{"formula": "rhombohedral ordered AlTe₀.₅Se₀.₅", "sg": "R3m", "xc": "PBE+D4", "theoretical Eg [eV]": 0.98}
{"formula": "trigonal ordered W₀.₅Mo₀.₅N", "sg": "P3̄m1", "case": "+1.6% equibiaxial strain in (0001)", "xc": "PBE", "theoretical Eg [eV]": 0.00}
{"formula": "monoclinic HfTi₂VO₈", "sg": "Cm", "xc": "PBE+U", "theoretical Eg [eV]": 1.55}
{"formula": "rhombohedral ordered In₀.₅Ga₁.₅O₃", "sg": "R3", "case": "+2% equibiaxial strain in (0001)", "experimental value": "In0.5Ga1.5O3 (alloy): band gap = 4.55 eV (film)", "xc": "LDA", "theoretical Eg [eV]": 2.06}